Calculations on H_i in a melt-quenched a-InGaZnO₄ model, dT/dt = -270 K/ps during the quench (charge +1, as a hydroxyl whose O is bonded to In at 2.16 Å, In at 2.25 Å, Zn at 2.26 Å, Zn at 2.45 Å, with the next O 2.25 Å from H) with r²SCAN (remark: a learned potential made the glass; this method's wavenumbers just missed their lab check) yield a harmonic O–H bond-stretching wavenumber of 3678 cm^-1, a length of the O–H bond of 0.969 Å and a Bader atomic charge of H of 0.58 e.